Cd2P3I (space group C2/c); DFT (r2SCAN); density ρ: 5.08 g/cm^3; energy above the convex hull of competing phases: 3 meV per atom; cohesive energy: 2.59 eV atom⁻¹